Computed values

orthorhombic PbMn2STe2 (space group Imm2) / SCAN (remark: not the ground state) / calculated band gap 0.58 eV
triclinic C5H6N2O4 (space group P-1), at a pressure of 1.5 GPa / HSE06+D3 / calculated band gap 4.88 eV
rhombohedral CdLa2MnO6 (space group R3), R3 chemical order, 57% hetero-pairs / HSE06 / density 6.782 g/cm³ / mean distance to the nearest neighbour 2.027 Å / lattice constant a 5.747 Å / lattice constant c 27.79 Å
monoclinic Co5Pd2 (space group C2/m) / GGA-PBEsol / density of states within about 0.2 eV of the Fermi level 0.980 states/eV per atom / spin polarisation near the Fermi level -73.04 % / largest spin moment on one atom 1.760 μB